P substituting for Si at the coincidence interface of C54 TiSi2(001) with two sheets of graphene, one solute atom per 0.59 nm², matched at 1:4 surface cells, rotated by 0.1°, graphene strained by -2.8% and -3.4%, with a the shortest axis and c the longest
functional: r2SCAN+rVV10
remark: not checked against measurements; an idealized interface, with no sites tried inside the graphene; the fracture surfaces are metastable
free-surface segregation energy from a substitutional site in bulk TiSi2 (negative if bound) (solute on the TiSi2 fracture surface): -0.53 eV